Relaxed structures from a DFT study of CH3 adsorbed on Al-terminated RuAl(100) precovered with 5.6 Cl per nm²

They can include metastable forms and reference structures, such as a clean host or a free molecule. Learned potentials proposed many of the starting structures, and made any amorphous part.

A slab (Al48CCl6H3Ru36), relaxed in rev-vdW-DF2 with the first 48 atoms held:
94
Lattice="10.7907 0 0 -4.1503 9.9606 0 0 0 25" pbc="T T F"
Al 0 0 6
Al 4.15 0.83 6
Al 8.3 1.66 6
Al 1.66 2.49 6
Al 5.81 3.32 6
Al -0.83 4.15 6
Al 3.32 4.98 6
Al 7.471 5.81 6
Al 0.83 6.64 6
Al 4.98 7.471 6
Al -1.66 8.3 6
Al 2.49 9.131 6
Ru 2.075 0.415 7.496
Ru 6.225 1.245 7.496
Ru -0.415 2.075 7.496
Ru 3.735 2.905 7.496
Ru 7.886 3.735 7.496
Ru 1.245 4.565 7.496
Ru 5.395 5.395 7.496
Ru -1.245 6.225 7.496
Ru 2.905 7.056 7.496
Ru 7.055 7.886 7.496
Ru 0.415 8.716 7.496
Ru 4.565 9.546 7.496
Al 0 0 8.993
Al 4.15 0.83 8.993
Al 8.3 1.66 8.993
Al 1.66 2.49 8.993
Al 5.81 3.32 8.993
Al -0.83 4.15 8.993
Al 3.32 4.98 8.993
Al 7.471 5.81 8.993
Al 0.83 6.64 8.993
Al 4.98 7.471 8.993
Al -1.66 8.3 8.993
Al 2.49 9.131 8.993
Ru 2.075 0.415 10.489
Ru 6.225 1.245 10.489
Ru -0.415 2.075 10.489
Ru 3.735 2.905 10.489
Ru 7.886 3.735 10.489
Ru 1.245 4.565 10.489
Ru 5.395 5.395 10.489
Ru -1.245 6.225 10.489
Ru 2.905 7.056 10.489
Ru 7.055 7.886 10.489
Ru 0.415 8.716 10.489
Ru 4.565 9.546 10.489
Al 4.167 0.854 11.981
Al 8.276 1.65 11.998
Al 1.643 2.516 11.98
Al 5.818 3.3 11.989
Al -0.827 4.167 12.01
Al 3.341 4.959 11.972
Al 7.512 5.778 11.998
Al 0.795 6.667 11.986
Al 4.972 7.488 11.957
Al -1.662 8.288 11.988
Al 2.492 9.132 11.995
Al 6.637 9.943 11.986
Ru 2.096 0.463 13.484
Ru -0.443 2.034 13.496
Ru 3.699 2.896 13.531
Ru 1.274 4.632 13.496
Ru 5.422 5.399 13.482
Ru 2.9 7.021 13.461
Ru 7.057 7.839 13.462
Ru 0.368 8.769 13.503
Ru 6.214 1.204 13.554
Ru 7.927 3.713 13.559
Ru -1.232 6.236 13.639
Ru 4.566 9.557 13.581
Al 5.806 3.315 14.772
Al 4.973 7.455 14.761
Al 1.587 2.556 14.879
Al -0.754 4.113 14.924
Al 0.857 6.739 14.918
Al -1.739 8.362 14.892
Al 2.454 9.06 14.908
Al -4.092 9.907 14.886
Al 8.258 1.642 15.024
Al 3.38 4.964 14.963
Al 7.479 5.764 15.007
Al 4.149 0.885 15.11
Cl 0.432 3.322 16.841
Cl -3.026 9.219 16.843
Cl 1.661 7.888 16.854
C 4.127 1.028 17.091
Cl 3.699 4.938 17.107
Cl 8.151 1.436 17.179
Cl 7.489 5.598 17.163
H 3.365 1.752 17.428
H 5.102 1.39 17.462
H 3.922 0.073 17.597

A slab (Al48CCl6H3Ru36), relaxed in rev-vdW-DF2 with the first 48 atoms held:
94
Lattice="10.7907 0 0 -4.1503 9.9606 0 0 0 25" pbc="T T F"
Al 0 0 6
Al 4.15 0.83 6
Al 8.3 1.66 6
Al 1.66 2.49 6
Al 5.81 3.32 6
Al -0.83 4.15 6
Al 3.32 4.98 6
Al 7.471 5.81 6
Al 0.83 6.64 6
Al 4.98 7.471 6
Al -1.66 8.3 6
Al 2.49 9.131 6
Ru 2.075 0.415 7.496
Ru 6.225 1.245 7.496
Ru -0.415 2.075 7.496
Ru 3.735 2.905 7.496
Ru 7.886 3.735 7.496
Ru 1.245 4.565 7.496
Ru 5.395 5.395 7.496
Ru -1.245 6.225 7.496
Ru 2.905 7.056 7.496
Ru 7.055 7.886 7.496
Ru 0.415 8.716 7.496
Ru 4.565 9.546 7.496
Al 0 0 8.993
Al 4.15 0.83 8.993
Al 8.3 1.66 8.993
Al 1.66 2.49 8.993
Al 5.81 3.32 8.993
Al -0.83 4.15 8.993
Al 3.32 4.98 8.993
Al 7.471 5.81 8.993
Al 0.83 6.64 8.993
Al 4.98 7.471 8.993
Al -1.66 8.3 8.993
Al 2.49 9.131 8.993
Ru 2.075 0.415 10.489
Ru 6.225 1.245 10.489
Ru -0.415 2.075 10.489
Ru 3.735 2.905 10.489
Ru 7.886 3.735 10.489
Ru 1.245 4.565 10.489
Ru 5.395 5.395 10.489
Ru -1.245 6.225 10.489
Ru 2.905 7.056 10.489
Ru 7.055 7.886 10.489
Ru 0.415 8.716 10.489
Ru 4.565 9.546 10.489
Al 4.179 0.81 11.982
Al 8.272 1.664 11.994
Al 1.629 2.511 11.97
Al 5.822 3.321 11.998
Al -0.839 4.156 12.014
Al 3.334 4.972 11.968
Al 7.516 5.78 11.976
Al 0.816 6.665 11.994
Al 4.946 7.493 11.975
Al -1.656 8.29 11.998
Al 2.489 9.131 11.999
Al -4.137 9.952 11.968
Ru 2.106 0.466 13.48
Ru 6.207 1.271 13.55
Ru -0.446 2.025 13.495
Ru 3.7 2.857 13.48
Ru 1.28 4.613 13.495
Ru 5.407 5.433 13.456
Ru 2.9 7.013 13.535
Ru 7.025 7.86 13.456
Ru 4.603 9.567 13.535
Ru 7.895 3.702 13.604
Ru -1.211 6.229 13.604
Ru 0.384 8.723 13.55
Al 7.475 5.807 14.781
Al 2.501 9.123 14.773
Al 1.593 2.535 14.875
Al 5.737 3.371 14.897
Al -0.747 4.095 14.904
Al 3.402 4.925 14.891
Al -1.735 8.348 14.897
Al -4.067 9.906 14.891
Al 8.263 1.629 15.029
Al 0.845 6.687 15.029
Al 4.941 7.497 14.97
Al 4.176 0.813 15.103
Cl 0.555 3.227 16.844
Cl 4.568 4.13 16.831
Cl -2.886 9.135 16.831
C 4.246 0.767 17.087
Cl 4.733 7.635 17.117
Cl 8.144 1.578 17.188
Cl 0.846 6.816 17.189
H 5.188 1.205 17.453
H 0.054 9.689 17.453
H 3.416 1.319 17.556

A slab (Al48CCl6H3Ru36), relaxed in rev-vdW-DF2 with the first 48 atoms held:
94
Lattice="10.7907 0 0 -4.1503 9.9606 0 0 0 25" pbc="T T F"
Al 0 0 6
Al 4.15 0.83 6
Al 8.3 1.66 6
Al 1.66 2.49 6
Al 5.81 3.32 6
Al -0.83 4.15 6
Al 3.32 4.98 6
Al 7.471 5.81 6
Al 0.83 6.64 6
Al 4.98 7.471 6
Al -1.66 8.3 6
Al 2.49 9.131 6
Ru 2.075 0.415 7.496
Ru 6.225 1.245 7.496
Ru -0.415 2.075 7.496
Ru 3.735 2.905 7.496
Ru 7.886 3.735 7.496
Ru 1.245 4.565 7.496
Ru 5.395 5.395 7.496
Ru -1.245 6.225 7.496
Ru 2.905 7.056 7.496
Ru 7.055 7.886 7.496
Ru 0.415 8.716 7.496
Ru 4.565 9.546 7.496
Al 0 0 8.993
Al 4.15 0.83 8.993
Al 8.3 1.66 8.993
Al 1.66 2.49 8.993
Al 5.81 3.32 8.993
Al -0.83 4.15 8.993
Al 3.32 4.98 8.993
Al 7.471 5.81 8.993
Al 0.83 6.64 8.993
Al 4.98 7.471 8.993
Al -1.66 8.3 8.993
Al 2.49 9.131 8.993
Ru 2.075 0.415 10.489
Ru 6.225 1.245 10.489
Ru -0.415 2.075 10.489
Ru 3.735 2.905 10.489
Ru 7.886 3.735 10.489
Ru 1.245 4.565 10.489
Ru 5.395 5.395 10.489
Ru -1.245 6.225 10.489
Ru 2.905 7.056 10.489
Ru 7.055 7.886 10.489
Ru 0.415 8.716 10.489
Ru 4.565 9.546 10.489
Al 4.163 0.804 11.977
Al 8.271 1.674 11.984
Al 1.626 2.513 11.971
Al 5.819 3.322 11.985
Al -0.845 4.156 12.02
Al 3.331 4.99 11.985
Al 7.524 5.77 11.995
Al 0.819 6.671 12.007
Al 4.95 7.471 11.951
Al -1.633 8.297 12.001
Al 2.478 9.127 12.008
Al -4.127 9.951 11.964
Ru 7.062 7.839 13.45
Ru 2.1 0.467 13.479
Ru 6.179 1.27 13.513
Ru -0.456 2.025 13.5
Ru 3.697 2.865 13.479
Ru 1.267 4.613 13.502
Ru 5.439 5.406 13.456
Ru 4.601 9.555 13.471
Ru 7.883 3.705 13.626
Ru -1.224 6.228 13.598
Ru 2.883 7.049 13.579
Ru 0.412 8.737 13.594
Al 4.987 7.466 14.742
Al 8.237 1.594 14.926
Al 1.58 2.537 14.87
Al 5.72 3.368 14.889
Al -0.768 4.104 14.921
Al 3.388 4.947 14.887
Al -1.726 8.356 14.886
Al 2.536 9.188 14.899
Al -4.076 9.902 14.865
Al 7.509 5.788 15.006
Al 0.824 6.684 15.046
Al 4.139 0.826 15.108
Cl 0.423 3.213 16.849
Cl 4.396 4.252 16.849
Cl -3.105 9.232 16.846
Cl 7.623 0.401 16.875
C 4.101 0.843 17.097
Cl 7.657 5.676 17.166
Cl 0.965 6.825 17.205
H 3.19 1.326 17.485
H 4.964 1.377 17.52
H -0.025 9.776 17.497

A slab (Al48CCl6H3Ru36), relaxed in rev-vdW-DF2 with the first 48 atoms held:
94
Lattice="10.7907 0 0 -4.1503 9.9606 0 0 0 25" pbc="T T F"
Al 0 0 6
Al 4.15 0.83 6
Al 8.3 1.66 6
Al 1.66 2.49 6
Al 5.81 3.32 6
Al -0.83 4.15 6
Al 3.32 4.98 6
Al 7.471 5.81 6
Al 0.83 6.64 6
Al 4.98 7.471 6
Al -1.66 8.3 6
Al 2.49 9.131 6
Ru 2.075 0.415 7.496
Ru 6.225 1.245 7.496
Ru -0.415 2.075 7.496
Ru 3.735 2.905 7.496
Ru 7.886 3.735 7.496
Ru 1.245 4.565 7.496
Ru 5.395 5.395 7.496
Ru -1.245 6.225 7.496
Ru 2.905 7.056 7.496
Ru 7.055 7.886 7.496
Ru 0.415 8.716 7.496
Ru 4.565 9.546 7.496
Al 0 0 8.993
Al 4.15 0.83 8.993
Al 8.3 1.66 8.993
Al 1.66 2.49 8.993
Al 5.81 3.32 8.993
Al -0.83 4.15 8.993
Al 3.32 4.98 8.993
Al 7.471 5.81 8.993
Al 0.83 6.64 8.993
Al 4.98 7.471 8.993
Al -1.66 8.3 8.993
Al 2.49 9.131 8.993
Ru 2.075 0.415 10.489
Ru 6.225 1.245 10.489
Ru -0.415 2.075 10.489
Ru 3.735 2.905 10.489
Ru 7.886 3.735 10.489
Ru 1.245 4.565 10.489
Ru 5.395 5.395 10.489
Ru -1.245 6.225 10.489
Ru 2.905 7.056 10.489
Ru 7.055 7.886 10.489
Ru 0.415 8.716 10.489
Ru 4.565 9.546 10.489
Al 0.005 0.008 12.011
Al 4.165 0.843 11.996
Al 8.328 1.619 11.997
Al 1.635 2.524 12.01
Al 5.78 3.304 11.961
Al -0.805 4.145 12.004
Al 3.313 4.957 11.994
Al 7.495 5.799 11.963
Al 0.828 6.641 11.977
Al 4.966 7.479 11.971
Al -1.679 8.329 11.982
Al 2.494 9.137 11.976
Ru 2.106 0.477 13.508
Ru 6.24 1.241 13.5
Ru 7.892 3.688 13.454
Ru 5.434 5.397 13.464
Ru -1.227 6.273 13.482
Ru 2.88 7.042 13.467
Ru 7.028 7.832 13.499
Ru 0.373 8.726 13.525
Ru -0.422 2.072 13.598
Ru 3.691 2.895 13.574
Ru 1.239 4.607 13.59
Ru 4.605 9.515 13.583
Al 5.802 3.311 14.743
Al 2.479 9.117 14.767
Al -0.886 4.2 14.906
Al 3.372 5.022 14.906
Al 7.543 5.746 14.866
Al 4.925 7.401 14.905
Al -1.734 8.358 14.888
Al -4.072 9.92 14.92
Al 8.297 1.614 15.005
Al 1.621 2.547 15.038
Al 0.822 6.687 14.993
Al 4.204 0.836 15.102
Cl 8.569 5.032 16.828
Cl 4.296 6.209 16.852
Cl -2.988 9.011 16.851
C 4.403 0.851 17.079
Cl 0.792 7.004 17.136
Cl 8.218 1.416 17.162
Cl 1.444 2.823 17.179
H 5.205 0.175 17.417
H 4.66 1.865 17.433
H 3.477 0.557 17.593

A slab (Al48Cl6Ru36), relaxed in rev-vdW-DF2 with the first 48 atoms held:
90
Lattice="10.7907 0 0 -4.1503 9.9606 0 0 0 25" pbc="T T F"
Al 0 0 6
Al 4.15 0.83 6
Al 8.3 1.66 6
Al 1.66 2.49 6
Al 5.81 3.32 6
Al -0.83 4.15 6
Al 3.32 4.98 6
Al 7.471 5.81 6
Al 0.83 6.64 6
Al 4.98 7.471 6
Al -1.66 8.3 6
Al 2.49 9.131 6
Ru 2.075 0.415 7.496
Ru 6.225 1.245 7.496
Ru -0.415 2.075 7.496
Ru 3.735 2.905 7.496
Ru 7.886 3.735 7.496
Ru 1.245 4.565 7.496
Ru 5.395 5.395 7.496
Ru -1.245 6.225 7.496
Ru 2.905 7.056 7.496
Ru 7.055 7.886 7.496
Ru 0.415 8.716 7.496
Ru 4.565 9.546 7.496
Al 0 0 8.993
Al 4.15 0.83 8.993
Al 8.3 1.66 8.993
Al 1.66 2.49 8.993
Al 5.81 3.32 8.993
Al -0.83 4.15 8.993
Al 3.32 4.98 8.993
Al 7.471 5.81 8.993
Al 0.83 6.64 8.993
Al 4.98 7.471 8.993
Al -1.66 8.3 8.993
Al 2.49 9.131 8.993
Ru 2.075 0.415 10.489
Ru 6.225 1.245 10.489
Ru -0.415 2.075 10.489
Ru 3.735 2.905 10.489
Ru 7.886 3.735 10.489
Ru 1.245 4.565 10.489
Ru 5.395 5.395 10.489
Ru -1.245 6.225 10.489
Ru 2.905 7.056 10.489
Ru 7.055 7.886 10.489
Ru 0.415 8.716 10.489
Ru 4.565 9.546 10.489
Al 4.164 0.854 11.965
Al 8.284 1.653 11.996
Al 1.646 2.519 11.983
Al 5.819 3.304 11.989
Al -0.825 4.165 12.013
Al 3.34 4.965 11.973
Al 7.51 5.78 12.003
Al 0.797 6.653 11.979
Al 4.972 7.488 11.963
Al -1.668 8.283 11.986
Al 2.498 9.134 11.994
Al 6.626 9.94 11.983
Ru 2.065 0.454 13.472
Ru -0.439 2.034 13.503
Ru 3.7 2.924 13.547
Ru 1.273 4.629 13.503
Ru 5.42 5.398 13.492
Ru 2.897 7.027 13.468
Ru 7.056 7.841 13.472
Ru 0.376 8.732 13.482
Ru 6.24 1.216 13.551
Ru 7.928 3.717 13.567
Ru -1.232 6.231 13.646
Ru 4.564 9.557 13.593
Al 4.146 0.851 14.771
Al 5.814 3.319 14.785
Al 4.974 7.457 14.769
Al 1.585 2.558 14.886
Al -0.751 4.111 14.93
Al 0.859 6.723 14.925
Al -1.735 8.353 14.894
Al 2.454 9.063 14.912
Al -4.102 9.899 14.894
Al 8.278 1.648 15.032
Al 3.371 4.992 14.976
Al 7.476 5.771 15.016
Cl -2.897 9.257 16.849
Cl 0.439 3.3 16.852
Cl 1.613 7.975 16.865
Cl 3.664 4.978 17.126
Cl 8.1 1.475 17.187
Cl 7.468 5.627 17.174
